First-principles data

orthorhombic BCo₂Ga (Amm2) was studied in DFT (r2SCAN), where its largest atomic moment equals 1.26 μB, its magnetisation equals 0.00 T, its size of the spin polarisation at Fermi level equals 0.00 % and its lead of parallel spins over the best other order equals -13 meV per magnetic atom. Within DFT (r2SCAN), orthorhombic O₅RuZn₃ (Pmma) is found to have a largest atomic moment of 1.13 μB, a magnetisation of 0.00 T and a lead of parallel spins over the best other order of -74 meV per magnetic atom. CoSnWO6 (Pbcn) was studied in r2SCAN+U+rVV10, where its largest atomic moment equals 2.62 μB, its magnetisation equals 0.00 T and its lead of parallel spins over the best other order equals -2 meV per magnetic atom. Within DFT (r2SCAN), monoclinic Mn₂N₅Ti₃ (C2/m) is found to have a largest atomic moment of 3.64 μB, a magnetisation of 0.00 T, a size of the spin polarisation at Fermi level of 0.00 % and a lead of parallel spins over the best other order of -94 meV per magnetic atom. Within r2SCAN+rVV10, hexagonal AsV (P6₃/mmc) is found to have a largest atomic moment of 1.53 μB, a magnetisation of 0.00 T, a size of the spin polarisation at Fermi level of 0.00 % and a lead of parallel spins over the best other order of -94.4 meV per magnetic atom. Within hybrid DFT (HSE06), trigonal CoLi₂O₂ (P3̄m1) (remark: the magnetic order is undecided) is found to have a largest atomic moment of 2.64 μB, a magnetisation of 0.00 T and a lead of parallel spins over the best other order of -1 meV per magnetic atom. Within r2SCAN+U, orthorhombic BaF₇LaMn (P2₁2₁2₁) (remark: the magnetic order is undecided) is found to have a largest atomic moment of 4.25 μB, a magnetisation of 0.40 T and a lead of parallel spins over the best other order of 0.0 meV per magnetic atom. Within r2SCAN+U, Sr2MnO4 (I4/mmm) is found to have a largest atomic moment of 2.55 μB, a magnetisation of 0.00 T and a lead of parallel spins over the best other order of -57 meV per magnetic atom. Experiment gives it an ordered moment of 2.42 μB (K2NiF4 type, for Mn, along c, neutron diffraction). Ba4IrO7 (C2) was studied in DFT (r2SCAN), where its largest atomic moment equals 1.14 μB, its magnetisation equals 0.00 T and its lead of parallel spins over the best other order equals -10 meV per magnetic atom. rhombohedral Ca₆Ge₂NaNiO₁₂ (R32) was studied in DFT (r2SCAN), where its largest atomic moment equals 1.89 μB, its magnetisation equals 0.00 T and its lead of parallel spins over the best other order equals -1.3 meV per magnetic atom. cubic Fe₄PdRu₇Sn₄ (P4̄3m) was studied in DFT (r2SCAN), where its largest atomic moment equals 3.38 μB, its magnetisation equals 0.89 T, its size of the spin polarisation at Fermi level equals 33 % and its lead of parallel spins over the best other order equals 199 meV per magnetic atom. Within r2SCAN+rVV10, CoGaSb2 (Cmce) is found to have a largest atomic moment of 1.21 μB, a magnetisation of 0.00 T, a size of the spin polarisation at Fermi level of 0.00 % and a lead of parallel spins over the best other order of -20 meV per magnetic atom. VWCu2 (F-43m) was studied in DFT (r2SCAN) (remark: the magnetic order is undecided), where its largest atomic moment equals 0.41 μB, its magnetisation equals 0.00 T, its size of the spin polarisation at Fermi level equals 0.00 % and its lead of parallel spins over the best other order equals -1 meV per magnetic atom. rhombohedral Co₃Cu₈Ni₂ (R3̄m) was studied in DFT (r2SCAN) (remark: the magnetic order is undecided), where its largest atomic moment equals 1.99 μB, its magnetisation equals 0.56 T, its size of the spin polarisation at Fermi level equals 57 % and its lead of parallel spins over the best other order equals 1 meV per magnetic atom. orthorhombic BiKO₆Tc₂ (Pmn2₁) was studied in r2SCAN+rVV10, where its largest atomic moment equals 1.41 μB, its magnetisation equals 0.00 T and its lead of parallel spins over the best other order equals -261 meV per magnetic atom. Mn3Al2Si4 (Cmcm) was studied in DFT (r2SCAN), where its largest atomic moment equals 1.48 μB, its magnetisation equals 0.00 T and its size of the spin polarisation at Fermi level equals 0.00 %. tetragonal B₂BeFe₅ (I4/mcm) was studied in DFT (r2SCAN), where its largest atomic moment equals 2.41 μB, its magnetisation equals 1.78 T, its size of the spin polarisation at Fermi level equals 11 % and its lead of parallel spins over the best other order equals 151 meV per magnetic atom. Within r2SCAN+U, monoclinic Cr₄O₁₂W (C2/c) is found to have a largest atomic moment of 2.30 μB, a magnetisation of 0.00 T and a lead of parallel spins over the best other order of -14 meV per magnetic atom. Within DFT (r2SCAN), rhombohedral Hg₆S₆TiV₂ (R3̄) (remark: the magnetic order is undecided) is found to have a largest atomic moment of 1.20 μB, a magnetisation of 0.00 T, a size of the spin polarisation at Fermi level of 0.00 % and a lead of parallel spins over the best other order of -0.6 meV per magnetic atom. Within DFT (r2SCAN), rhombohedral Al₂N₄NiZr (R3m) (remark: the magnetic order is undecided) is found to have a largest atomic moment of 1.48 μB, a magnetisation of 0.27 T and a lead of parallel spins over the best other order of 0.0 meV per magnetic atom. NiSc2O4 (P4122) was studied in r2SCAN+U, where its largest atomic moment equals 1.70 μB, its magnetisation equals 0.00 T and its lead of parallel spins over the best other order equals -1 meV per magnetic atom. MgCoC (P3m1) was studied in DFT (r2SCAN) (remark: the magnetic order is undecided), where its largest atomic moment equals 1.91 μB, its magnetisation equals 0.46 T, its size of the spin polarisation at Fermi level equals 37 % and its lead of parallel spins over the best other order equals 0.0 meV per magnetic atom. Lu3Co4Tl3 (Cmmm) was studied in DFT (r2SCAN) (remark: the magnetic order is undecided), where its largest atomic moment equals 1.94 μB, its magnetisation equals 0.40 T, its size of the spin polarisation at Fermi level equals 25 % and its lead of parallel spins over the best other order equals 0.0 meV per magnetic atom. Within DFT (r2SCAN), cubic AsCoMn (F4̄3m) is found to have a largest atomic moment of 3.45 μB, a magnetisation of 0.82 T, a size of the spin polarisation at Fermi level of 98 % and a lead of parallel spins over the best other order of 106 meV per magnetic atom.